Computed values

Compound & Case & Functional & Remark & Result \\
\hline
polar orthorhombic (Pca21) ZrO2 with Lu on 6.25% of the cation sites and compensating vacancies on 1.56% of the O sites & (111) film at 0% biaxial strain, one quasi-random Zr30Lu2O63 cell & r2SCAN+rVV10 & - & average Bader charge of Lu 2.21 e; average Bader charge of Zr 2.69 e; average Bader charge of O -1.35 e \\
initially bare Cu(111), after adsorbing 4.6 N per nm² & 0.66 nm² cell & r2SCAN+rVV10 & a rebuilt layer, which a real surface needn't reach & mean Bader charge before modification of surface Cu bonded to 1 N of the added atoms -0.03 e; mean net atomic charge (Bader) after modification, surface Cu with 1 added N neighbours 0.24 e; average backbond length to Cu before the modification for surface Cu bound to 1 of the added N (intact backbonds only) 2.512 angstrom; mean bond distance from surface Cu carrying 1 added N to its back-bonded Cu neighbors, intact bonds, after modification 2.527 angstrom \\
amorphous SrTiO3 & reaction Sr-O + H2O → Sr-OH + H-O of one molecule with one Sr-O bond, at one 2.63 Å bond picked for a low transition state, with the attacked Sr bonded to 7 O, and the leaving O to 1 Ti and 3 Sr at angles of 90°, 118° and 145° to the bond, at the transition state & r2SCAN+rVV10 & a learned potential made the glass; other bonds change too; the attacked bond doesn't fully break & wavenumber of the imaginary mode with the remaining glass immobilised 163 cm⁻¹; d(Sr–O) between the attacked and leaving atoms 2.70 angstrom; internuclear distance r between the attacked strontium and the oxygen of the attacking molecule 2.67 angstrom; separation between the incoming molecule's O and the transferred H 1.19 angstrom; separation between the departing oxygen and the hydrogen being transferred 1.23 angstrom \\
amorphous InGaZnO4 of low density (5.24 g/cm³) & O atom (bonded to 1 In, 2 Ga and 1 Zn; 3.12 Å from the defect) at an O vacancy holding one H (charge -1; as H on metal; the missing O was bonded to 1 In, 1 Ga and 1 Zn; nearest metals Zn at 1.6 Å, Ga at 2.1 Å, In at 2.7 Å, In at 3.6 Å and In at 3.7 Å) & DFT (r2SCAN) & not checked against measurements; a learned potential made the glass; metals trap two of the electrons, and in HSE06 such forms are almost never as stable as charge +1; includes a lasting rearrangement of the glass; without the cell's charged background, about 0.2 eV higher per unit of positive charge; with the core hole its sign may differ & initial-state chemical shift of the O 1s binding energy from its mean in the defect-free film 0.59 eV; initial-state O 1s core-level binding energy shift relative to the same atom in the defect-free structure 0.57 eV \\
RhCp(CO)2 adsorbed on Rh(111) precovered with 3.8 NH per nm² & cell cross-section 1.57 nm^2 & rev-vdW-DF2 & this method missed its lab check on clean surfaces; it may split as it lands & adsorption energy penalty vs. the clean surface (positive = weaker binding) 0.30 eV \\
A-lanthana & cerium dopant on a lanthanum site (Ce(La)), each chemical potential set to the energy per atom of the pure element & r2SCAN with HSE06 band edges & not checked against measurements & formation energy with the Fermi level at midgap -0.40 eV; thermodynamically stable charge state at EF = E_VBM + Eg/2 1 e \\
gaseous SiH3(iPr) & name: isopropylsilane & ωB97X-D3(BJ) & - & Hirshfeld charge on Si 0.29 e; Hirshfeld atomic charge of each terminal H bound to the Si centre -0.08 e; Hirshfeld charge of the iPr ligand -0.05 e \\
planar-constrained hexagonal h-AlN with 50% of the cations replaced by Y & fully relaxed, single Al24Y24N48 SQS & r2SCAN+rVV10 & not checked against measurements & cell parameter a 3.640 angstrom; c-axis lattice constant 4.695 angstrom \\